DFT results

Within harmonic transition-state theory on r2SCAN+rVV10//rev-vdW-DF2, the reaction SiHN(CH3)2* → SiN(CH3)2* + H* on Mo(111) (remark: the same calculation in rev-vdW-DF2 missed its lab check on barriers) is found to have a log10 of the forward rate constant in s⁻¹ at 200 °C of 11.8, a log10 of the forward rate constant in s⁻¹ at 300 °C of 12.1, a log10 of the forward rate constant in s⁻¹ at 400 °C of 12.2 and a log10 k$_{b}$ (s⁻¹ per site, unit coverages) at 300 °C of 8.9.
the reaction Ru(dmbd)(CO)3* → Ru(CO)3* + dmbd* on Ru(0001) precovered with 0.6 dmbd per nm² (1.59 nm² cell, dmbd: 2,3-dimethylbutadiene) was studied in harmonic transition-state theory on r2SCAN+rVV10//rev-vdW-DF2 (remark: the same calculation in rev-vdW-DF2 missed its lab check on clean surfaces' barriers; a ligand is bound by another atom than usual; DFT didn't follow the whole path; may be too fast, as any rise to the separated fragments isn't counted), where its log10 of the forward rate constant in s⁻¹ at 200 °C equals -2.1, its log10 of the forward rate constant in s⁻¹ at 300 °C equals 0.6 and its log10 of the forward rate constant in s⁻¹ at 400 °C equals 2.5.